Calculated properties

InGa2P3 in Cmc21, (110) surface, 3.9 Å film
functional: HSE06@PBE
electron affinity: 3.19 eV